formula; symmetry; case; theory; remark; result
BaNiF6; R-3m; (11-20) surface, 3.7 Å film; HSE06 hybrid DFT; -; E_vac − E_VBM 10.22 eV
tetragonal MnW2B2; P4/mbm; -; PBEsol+DMFT; not the ground state; "largest long-lived d-shell local moment in the paramagnetic state 1.915 μB; instantaneous d-shell moment (maximum over sites) 2.526 μB"
hexagonal Hf4C2SbAs; P-6m2; Ti at the Hf position (site 1 of 2), 1 in 16; BEEF-vdW; -; substitution energy 0.33 eV
tetragonal IrYSi3; I4mm; As at the Si position (5-fold site), 1 in 15; DFT-LDA; doubtful: it includes the strain energy of another functional's geometry; substitution energy 0.28 eV
cubic GaNiIr2; Fm-3m; Fe at the Ir position, 1 in 16; PBEsol+DMFT; -; "largest long-lived d-shell local moment in the paramagnetic state 2.361 μB; instantaneous d-shell moment (maximum over sites) 2.637 μB"
delafossite YCuO2; R-3m; (10-10) surface, 6.1 Å film; DFT (PBEsol); -; "avg. NN distance rNN 1.863 Å; geometric slab thickness excluding atomic radii 5.699 Å; shortest nearest-neighbor distance 1.736 Å"
(1 1 0) tetragonal NiFe2Mn surface; P4mm; 6.9 Å film; HISS; doubtful; electron work function 4.17 eV
ZnB2C8N8; -; neutral C monovacancy (site 1 of 2) in a sheet, 19-atom cell; GAM; doubtful; electron affinity (EA) 5.55 eV
CaRhBi2; P4/nmm; Pb substituting for Bi (8-fold site), 1 in 16; r2SCAN+SOC; -; density of states N(E) averaged over approximately EF ± 0.4 eV 0.621 states/eV per atom
CuRuCaSi2; -; (100) film, about 8 Å thick, with Sr for the outermost Ca; HSE06 hybrid DFT; -; calculated band gap 0.00 eV
tetragonal RhIr13Ti2; P42/mcm; middle pair; optB88-vdW; doubtful: it includes the strain energy of another functional's geometry; E(pair) − E(isolated defects) 0.024 eV
Ba2PdGa2; C2/m; (010) surface, 8.6 Å film; DFT-LDA; doubtful: it includes the strain energy of another functional's geometry; surface formation energy 0.86 J m-2
monoclinic InCdZnNaS4; Cm; -; MACE-MPA-0 (machine-learned potential); -; ΔEf -0.75 eV/atom
tetragonal Sc4AsS4; I4/m; Ga at the As position, 1 in 4; DFT (PBEsol); -; substitution energy 2.10 eV
monoclinic InAuMgCa; C2/m; -; PET-OMAD-S (machine-learned potential); -; bulk modulus 52 GPa
orthorhombic Al8TaTi3; Amm2; neutral Ti monovacancy (site 1 of 3), 36-atom cell; DFT (PBEsol); -; density of states N(E) averaged over approximately EF ± 0.4 eV 0.448 states/eV per atom
monoclinic Ga2In4As3Sb3; Pm; neutral As monovacancy (site 3 of 3), 24-atom cell; HSE06 hybrid DFT; -; density of states N(E) averaged over approximately EF ± 0.4 eV 0.123 states/eV per atom
monoclinic ordered BaCaSnAs0.5P1.5; Cm; -; DFT (PBEsol); -; ΔEf -0.86 eV/atom
(1 0 0) tetragonal Rh3Cr surface; I4/mmm; 5.6 Å film; DFT (PBEsol); -; max. atomic spin moment ms 2.841 μB
hexagonal ZnLaSi; P-6m2; -; HSE06 hybrid DFT; -; calculated band gap 0.00 eV
CoPt2Cu4; Immm; (010) surface, 5.4 Å film; DFT (PBEsol); -; "density of states N(E) averaged over approximately EF ± 0.2 eV 0.981 states/eV per atom; spin polarisation of the electronic states near the Fermi level -55.45 %; max. atomic spin moment ms 2.000 μB"
(0 1 0) monoclinic ordered Mg0.2Zn0.8Se0.8Te0.2 surface; Cm; 8.2 Å film; HISS; -; calculated smallest direct gap 3.358 eV
MoNiSi; Pnma; (100) surface, 8.9 Å film; r2SCAN+rVV10; -; electron work function 4.90 eV
(10-10) hexagonal PbPdLa surface; P-62m; 6.7 Å film; r2SCAN+rVV10; -; calculated band gap 0.00 eV